{"compound": "YU₃P₄ (yttrium uranium phosphide)", "space_group": "Cmmm, #65", "method": "DFT-r2SCAN", "average Bader volume per Y atom [Å³]": 15.2, "average Bader volume per U atom [Å³]": 21.2, "average Bader volume per P atom [Å³]": 26.5}
{"compound": "Fe-Co compound Fe₃Co₂", "space_group": "I4/mmm, #139", "method": "DFT-r2SCAN", "average Bader volume per Fe atom [Å³]": 11.2, "average Bader volume per Co atom [Å³]": 11.9}
{"compound": "Ti₂Se (titanium selenide)", "space_group": "C2/m, #12", "method": "DFT-r2SCAN", "average Bader volume per Ti atom [Å³]": 14.2, "average Bader volume per Se atom [Å³]": 26.6}
{"compound": "Co-Ir compound CoIr₂", "space_group": "Cmcm, #63", "method": "DFT-r2SCAN", "average Bader volume per Co atom [Å³]": 9.6, "average Bader volume per Ir atom [Å³]": 15.1}
{"compound": "Cr-Co-Ir compound Cr₅CoIr₆", "space_group": "Immm, #71", "method": "DFT-r2SCAN", "average Bader volume per Cr atom [Å³]": 9.4, "average Bader volume per Co atom [Å³]": 10.0, "average Bader volume per Ir atom [Å³]": 17.3}
{"compound": "Sc-Pd-Sn compound Sc₃PdSn₃", "space_group": "C2/m, #12", "method": "DFT-r2SCAN", "average Bader volume per Sc atom [Å³]": 13.0, "average Bader volume per Pd atom [Å³]": 23.8, "average Bader volume per Sn atom [Å³]": 31.0}
{"compound": "NaTl-type LiCd", "space_group": "Fd-3m", "method": "DFT-r2SCAN", "average Bader volume per Li atom [Å³]": 4.0, "average Bader volume per Cd atom [Å³]": 33.1}
{"compound": "Mg-Zn-In compound Mg₁₀Zn₃In₃", "space_group": "P-62m, #189", "method": "DFT-r2SCAN", "average Bader volume per Mg atom [Å³]": 8.8, "average Bader volume per Zn atom [Å³]": 37.6, "average Bader volume per In atom [Å³]": 46.2}
{"compound": "Na₅Ce₃Te₈ (sodium cerium telluride)", "space_group": "R-3m, #166", "method": "r²SCAN+rVV10", "average Bader volume per Na atom [Å³]": 10.1, "average Bader volume per Ce atom [Å³]": 21.7, "average Bader volume per Te atom [Å³]": 50.1}
{"compound": "Zr2V4Ga3C3", "space_group": "C2/c", "method": "DFT-r2SCAN", "average Bader volume per Zr atom [Å³]": 13.9, "average Bader volume per V atom [Å³]": 9.6, "average Bader volume per Ga atom [Å³]": 18.4, "average Bader volume per C atom [Å³]": 11.5}
{"compound": "Mn₅GeB₂", "space_group": "I4/mcm, #140", "method": "DFT-r2SCAN", "average Bader volume per Mn atom [Å³]": 10.4, "average Bader volume per Ge atom [Å³]": 15.9, "average Bader volume per B atom [Å³]": 8.9}
{"compound": "La₂Ca₃SrSb₂O₁₂", "space_group": "P1, #1", "method": "DFT-r2SCAN", "average Bader volume per Sr atom [Å³]": 16.4, "average Bader volume per Ca atom [Å³]": 11.5, "average Bader volume per La atom [Å³]": 18.5, "average Bader volume per Sb atom [Å³]": 8.8, "average Bader volume per O atom [Å³]": 14.3}
{"compound": "Lu₂MgS₄ (lutetium magnesium sulfide)", "space_group": "Fd-3m, #227", "method": "DFT-r2SCAN", "average Bader volume per Lu atom [Å³]": 13.6, "average Bader volume per Mg atom [Å³]": 6.7, "average Bader volume per S atom [Å³]": 32.5}
{"compound": "Ca-Zn-Al compound Ca₄Zn₃Al", "space_group": "R-3m, #166", "method": "DFT-r2SCAN", "average Bader volume per Ca atom [Å³]": 15.4, "average Bader volume per Zn atom [Å³]": 33.1, "average Bader volume per Al atom [Å³]": 37.5}
{"compound": "Ni₂CoSi (nickel cobalt silicide)", "space_group": "P2₁/m, #11", "method": "DFT-r2SCAN", "average Bader volume per Ni atom [Å³]": 10.6, "average Bader volume per Co atom [Å³]": 10.7, "average Bader volume per Si atom [Å³]": 10.6}
{"compound": "Zn2Ga8Sn", "space_group": "Cmmm", "method": "DFT-r2SCAN", "average Bader volume per Zn atom [Å³]": 17.1, "average Bader volume per Ga atom [Å³]": 20.1, "average Bader volume per Sn atom [Å³]": 26.9}
{"compound": "GdGaO3", "space_group": "Pnma", "method": "DFT-r2SCAN", "average Bader volume per Gd atom [Å³]": 13.8, "average Bader volume per Ga atom [Å³]": 6.8, "average Bader volume per O atom [Å³]": 11.8}
{"compound": "Mn-Ir-Al compound Mn₃Ir₄Al", "space_group": "Pmmm, #47", "method": "DFT-r2SCAN", "average Bader volume per Mn atom [Å³]": 9.3, "average Bader volume per Ir atom [Å³]": 19.6, "average Bader volume per Al atom [Å³]": 4.3}
{"compound": "Pt-Zn compound Pt₃Zn₇", "space_group": "C2/m, #12", "method": "DFT-r2SCAN", "average Bader volume per Pt atom [Å³]": 19.8, "average Bader volume per Zn atom [Å³]": 11.6}
{"compound": "Ti-Mn-Pt compound TiMnPt₆", "space_group": "P4/mmm, #123", "method": "DFT-r2SCAN", "average Bader volume per Ti atom [Å³]": 8.7, "average Bader volume per Mn atom [Å³]": 9.8, "average Bader volume per Pt atom [Å³]": 16.9}
{"compound": "Cs₃AgHg₂F₉ (cesium silver mercury fluoride)", "space_group": "P-3m1, #164", "method": "DFT-r2SCAN", "average Bader volume per Cs atom [Å³]": 32.6, "average Bader volume per Ag atom [Å³]": 14.9, "average Bader volume per Hg atom [Å³]": 17.3, "average Bader volume per F atom [Å³]": 14.7}
{"compound": "LiGaVO4", "space_group": "C2/m", "method": "r²SCAN+U", "average Bader volume per Li atom [Å³]": 3.2, "average Bader volume per Ga atom [Å³]": 7.0, "average Bader volume per V atom [Å³]": 6.8, "average Bader volume per O atom [Å³]": 13.5}
{"compound": "C₂₀H₁₈B₂N₂O₁₂", "space_group": "P-1, #2", "method": "r²SCAN+rVV10", "average Bader volume per C atom [Å³]": 9.4, "average Bader volume per H atom [Å³]": 3.8, "average Bader volume per B atom [Å³]": 1.9, "average Bader volume per O atom [Å³]": 16.7, "average Bader volume per N atom [Å³]": 12.6}
{"compound": "Bi₆CdNb₃O₁₈ (bismuth cadmium niobium oxide)", "space_group": "P1, #1", "method": "DFT-r2SCAN", "average Bader volume per Bi atom [Å³]": 18.7, "average Bader volume per Cd atom [Å³]": 15.3, "average Bader volume per Nb atom [Å³]": 9.5, "average Bader volume per O atom [Å³]": 13.7}
{"compound": "Hg₂PbS₂I₂", "space_group": "P4/mbm, #127", "method": "r²SCAN+rVV10", "average Bader volume per Pb atom [Å³]": 26.3, "average Bader volume per Hg atom [Å³]": 24.0, "average Bader volume per S atom [Å³]": 25.8, "average Bader volume per I atom [Å³]": 43.1}
{"compound": "KLuBeTe₃ (potassium lutetium beryllium telluride)", "space_group": "Cmcm, #63", "method": "r²SCAN+rVV10", "average Bader volume per K atom [Å³]": 22.2, "average Bader volume per Lu atom [Å³]": 15.3, "average Bader volume per Be atom [Å³]": 3.4, "average Bader volume per Te atom [Å³]": 47.4}
{"compound": "Ba-Ag-Al compound BaAg₈Al₄", "space_group": "I4/mmm, #139", "method": "DFT-r2SCAN", "average Bader volume per Ba atom [Å³]": 23.9, "average Bader volume per Ag atom [Å³]": 20.8, "average Bader volume per Al atom [Å³]": 13.4}
{"compound": "AgCdBr₄ (silver cadmium bromide)", "space_group": "P2/m, #10", "method": "r²SCAN+rVV10", "average Bader volume per Ag atom [Å³]": 18.0, "average Bader volume per Cd atom [Å³]": 17.0, "average Bader volume per Br atom [Å³]": 33.2}
{"compound": "Mg3Ag3Zn2Ga", "space_group": "P-62m", "method": "DFT-r2SCAN", "average Bader volume per Mg atom [Å³]": 6.3, "average Bader volume per Ag atom [Å³]": 23.7, "average Bader volume per Zn atom [Å³]": 18.5, "average Bader volume per Ga atom [Å³]": 26.8}
{"compound": "RhIrO₄ (rhodium iridium oxide)", "space_group": "I4₁md, #109", "method": "DFT-r2SCAN", "average Bader volume per Rh atom [Å³]": 11.0, "average Bader volume per Ir atom [Å³]": 11.7, "average Bader volume per O atom [Å³]": 10.1}
{"compound": "C₇H₁₃N₃O₃", "space_group": "P-1, #2", "method": "r²SCAN+rVV10", "average Bader volume per C atom [Å³]": 6.9, "average Bader volume per H atom [Å³]": 5.2, "average Bader volume per O atom [Å³]": 16.5, "average Bader volume per N atom [Å³]": 12.9}
{"compound": "BaAg2GaTe4", "space_group": "I-42m", "method": "r²SCAN+rVV10", "average Bader volume per Ag atom [Å³]": 24.8, "average Bader volume per Ba atom [Å³]": 27.8, "average Bader volume per Ga atom [Å³]": 16.8, "average Bader volume per Te atom [Å³]": 38.6}